Computed values

When an iron interstitial in wurtzite GaN (space group P63mc, hexagonal) (charge +2, spin 2, about Cs symmetry, nucleus: Ga with 4 N at 1.93 to 1.99 Å, 3.91 Å from the atom with the most spin) is calculated with PBEsol on HSE06 geometries (remark: the isotropic part lacks core polarization), the A_iso(⁶⁹Ga) is 24.7 MHz and the ⁶⁹Ga anisotropic hyperfine parameter b (A∥ = a + 2b) is 2.12 MHz.